Calculated properties

With HSE06 hybrid DFT, we obtain for K3Li2Nb5O15 (space group P4/mbm) (+3% biaxial strain in the (110) plane, other dimensions held) an electron effective mass of 0.53 m_0.
Calculations on rhombohedral Hf2Mn3Ga (space group R-3m, No. 166) with r2SCAN-L yield a formation energy of -0.3 eV per atom.
With DFT (PBEsol), we obtain for Pd2C (space group I4/mcm) a density of electronic states g(E) within roughly 0.2 eV on either side of the Fermi level of 0.534 states/eV per atom.
With LAK, we obtain for post-perovskite MgGeO3 (space group Cmcm, No. 63) (ε_biax = -1% in the (001) plane) a harmonic average of the effective mass of holes over crystal directions of 1.631 m_0, an E_strain of 2.916 meV/atom and an average in-plane stress (tensile positive) of -4.611 GPa.
With MACE-MPA-0 (machine-learned potential), we obtain for Fe5Ga (space group Cmmm) (remark: without LO-TO splitting) a highest Γ-point phonon frequency of 280 cm⁻¹.
With r2SCAN meta-GGA, we obtain for orthorhombic FeB4 (space group Pnnm, No. 58) (ε_biax = +3% in the (001) plane) a longest B–neighbour distance in the first coordination sphere of 2.153 Å and a perpendicular strain ε⊥ along the (001) normal of -1.796 %.
With r2SCAN meta-GGA, we obtain for orthorhombic Nb8Pd (space group Fmmm, No. 69) a Debye temperature derived from elastic moduli of 311.6 K.
Calculations on rhombohedral TiNb2Ru4Al (space group R3m, No. 160) (R3m ordered phase, 25% dissimilar pairs) with r2SCAN+SOC (remark: doubtful: it includes the strain energy of another functional's geometry) yield an E − E(R-3m order, 100% unlike pairs) of 10.92 meV/atom.